Simulation summary

Crystal & Symmetry & Case & Functional & Remark & Result \\
\hline
antipolar orthorhombic (Pbca) Hf₀.₅Zr₀.₅O₂ co-doped with 6.25 cat.% La and 6.25 cat.% P & - & stress-free, one quasi-random Hf14Zr14La2P2O64 cell & LDA & not checked against measurements; the polar phase is strongly distorted; a more distorted form of the stress-free polar phase is lower & ΔE vs. Pca2_1 -10.5 meV per formula unit \\
amorphous In-Ga-Zn oxide (In:Ga:Zn = 1:3:6) & - & O atom (bonded to 2 In and 1 Zn; to 3 In and 1 Zn without the defect; 2.87 Å from the defect) at an O vacancy (charge +2; the missing O was bonded to 1 In and 3 Zn; nearest metals Zn at 2.0 Å, Zn at 2.0 Å, In at 2.4 Å, Zn at 2.5 Å and Zn at 2.9 Å) & r2SCAN & such values missed their lab check; a learned potential made the glass & NQCC C_Q for ¹⁷O 4.88 MHz; asymmetry ηQ of the quadrupole coupling tensor 0.15 \\
fluorinated monoclinic HfO2(-111), with 18.3 F per nm² & - & reaction Hf(C2H5)2* + F* + C2H6(g) → Hf(C2H5)3* + HF(g) at a top Hf atom (originally bonded to 6 F; already out on the surface, 6.3 Å from its lattice site), in a rebuilt form of the surface, 1.31 nm² cell & ωB97M-V//r2SCAN+rVV10 & not checked against measurements; the surface has many rebuilt forms, and lower ones may exist; the surface is metastable, as it has a lower form & ΔE_rxn for the ligand-uptake step 2.55 eV \\
interstitial Cl in the Mo(100) subsurface & - & 1.3 Cl atoms/nm², most stable site 2.15 to 4.3 Å deep & r2SCAN+rVV10 on rescaled rev-vdW-DF2 geometries & the same calculation in rev-vdW-DF2 missed its lab check on pure metals; metastable, as a structure with a displaced host atom lies over 1 eV lower & chlorine incorporation energy for μ_Cl = E(HCl) − ½ E(H₂) (gas-phase references, negative if exothermic) 6.66 eV; energy with respect to surface-adsorbed Cl 9.11 eV \\
ZrSi2 & Cmcm & Re on Zr's site & r2SCAN & - & q_Bader(Re) -0.42 e; Re site moment, m(Re) 0 μ_B; V_rel -8.5 Å3; shortest rhenium-silicon distance 2.55 angstrom \\
intermediate of the gas-phase ligand exchange Sc(Me-amd)Cp2 + AlH3 → ScHCp2 + AlH2(Me-amd) & - & singlet, with both the old and the new bonds; Me-amd: N,N'-dimethylacetamidinate & ωB97X-D3(BJ) & - & S − S(separated reactants) at 298 K and 1 bar -184.2 J/(mol K); additional inter-reactant Sc–Al bond distance 3.17 angstrom; Sc-Al Mayer bond order (extra bond between the reactants) 0.23; total Hirshfeld charge of the reactant 1 fragment 0.19 e \\
a-Nb₂O₅ & - & reaction Nb-O + H2 → Nb-H + H-O of one molecule with one Nb-O bond, at one 1.86 Å bond picked as typical, with the attacked Nb bonded to 6 O, and the leaving O to 2 Nb at an angle of 145° to the bond, in the product & r2SCAN+rVV10 & a learned potential made the glass; other bonds change too; reducing the cations instead may be far more favourable; the attacked bond doesn't fully break & QTAIM charge of the attacked Nb center 2.75 e; QTAIM charge of the leaving O atom -1.28 e; q_Bader(attacking H of the molecule) -0.38 e; Bader effective charge of the H atom that undergoes transfer 0.65 e \\
initially bare rutile TiO2(110), after replacing 1.7 O per nm² by S & - & 1.15 nm² cell & r2SCAN+rVV10 & from a provisional projection; sensitive to the slab's thickness & baseline mean ICOHP per surviving Ti–O back bond, prior to modification, surface Ti that goes on to bond 1 added S -4.13 eV; avg. ICOHP (Ti–O back bonds, intact), after modification, surface Ti bound to 1 added S -4.39 eV \\
bare (101̄0) face of GaN & - & surface Ga atom (bonded to 3 N, and to F of the adsorbate; 0.1 Å below the adsorbate-free surface's top heavy atom) beside intact adsorbed XeF2, coverage 1.01 per nm² & r2SCAN+rVV10 & at best metastable, as a reacted form is lower & shortest Ga–N bond length 1.83 angstrom; longest Ga-N bond distance 1.94 angstrom; substrate–adsorbate bond distance d(Ga–F) 1.95 angstrom \\
W2C & P-31m & In on W's site, rich limits set by the pure elements or spontaneous vacancies, ignoring other compounds & optB86b-vdW on r2SCAN geometries & not checked against measurements & heat of solution of bulk indium at the W-rich limit 2.82 eV; heat of solution of bulk indium at the C-rich limit 2.74 eV \\
SiH₃CH₃* splitting into CH₃* and SiH₃* on the (112) facet of tetragonal MoSi₂, Si-terminated, with 9.7 CO per nm² preadsorbed & - & 1.24 nm² cell & r2SCAN+rVV10//rev-vdW-DF2 & the same calculation in rev-vdW-DF2 missed its lab check on clean surfaces' barriers; the layer has a lower arrangement that the search missed; the barrier may be too high, as the path starts above the reactants' lowest state; the surface itself rearranges; counts from the reactant's rearranged layer; the top may be too high, as its layer is in a higher form than the reactant's; may include a further rebuilding of the surface; the clean surface was searched harder than the layer; only an estimate, as no saddle converged & transition-state destabilization relative to the clean surface, both energies referenced to the gas (positive = less stable) 1.55 eV \\
amorphous In-Ga-Zn-O (In:Ga:Zn = 1:4:1) & - & Ga atom (neighbours O at 1.84, 1.84, 1.85 and 1.86 Å; nearest metal Zn at 3.02 Å; 2.39 Å from the defect) at interstitial H (charge +1; as a hydroxyl; nearest metals Ga at 2.4 Å, Zn at 2.5 Å, Ga at 3.1 Å, Ga at 3.2 Å and Ga at 3.3 Å) & LAK ΔSCF on r2SCAN geometries & not checked against measurements; a learned potential made the glass; includes a lasting rearrangement of the glass; without the cell's charged background, about 0.2 eV higher per unit of positive charge & Ga 2p core-level shift (CLS) from the mean Ga binding energy in the pristine film 0.49 eV \\
bare RuAl(110) & - & surface Ru atom (bonded to 6 Al and 4 Ru, and to 2 C of the adsorbate; 0.2 Å above the adsorbate-free surface's top heavy atom; one of 2 alike) beside intact adsorbed phenol, coverage 1.00 per nm² & r2SCAN ΔSCF on r2SCAN+rVV10 geometries & its lab check passed, but had no case like this; its calibration, in a metal, may not carry over & Ru 3d5/2 binding energy (referenced to the Fermi level, calibrated to one measured line) 278.88 eV \\
rock salt AlN with Sb on 4.17% of the cation sites & - & stress-free, one quasi-random Al46Sb2N48 cell & r2SCAN+rVV10 & this method missed its lab check & energy relative to the wurtzite phase 401.7 meV per formula unit \\
diamond-cubic Ge & Fd-3m & interstitial Ti, at the measured lattice, charge +1, spin 3/2, about Td symmetry, nucleus: Ge with 4 Ge at 2.43 to 2.52 Å and 1 Ti at 2.57 Å, 2.57 Å from the atom with the most spin, mean of 4 alike & HSE06 & the isotropic part lacks core polarization & smallest-magnitude principal value of the ⁷³Ge hyperfine tensor 4.27 MHz; ⁷³Ge hyperfine principal value A2 (ordered by magnitude) 5.04 MHz; largest-magnitude principal value of the ⁷³Ge hyperfine tensor 5.04 MHz \\
gaseous SnMe3(SiCl3) & - & name: trimethyl(trichlorosilyl)tin & binary-encounter-Bethe (BEB) theory on G0W0 levels//ωB97X-D3(BJ) & this method missed its lab check & total electron ionization (EI) cross-section maximum 27.0 Å² \\